Calculated properties

- Ni2ZnGe (Fm-3m), at 3 GPa: GGA-PBEsol volume 11.5 Å^3/atom
- Cl$_8$HfZr (P2), -1% biaxial strain in the (100) plane: LDA volume 23.9 Å^3/atom